DFT results

A Ti_Al-Be_Al pair in wurtzite AlN in P63mc, hexagonal (charge +1, spin 1/2, about Cs symmetry, nucleus: Al with 4 N at 1.87 to 1.89 Å, 1.89 Å from the atom with the most spin) was studied in r²SCAN on HSE06 geometries (remark: the isotropic part lacks core polarization), where its isotropic component of the aluminum-27 hyperfine interaction equals -27.7 MHz and its ²⁷Al dipolar hyperfine coupling b (A∥ = a_iso + 2b) equals 0.85 MHz.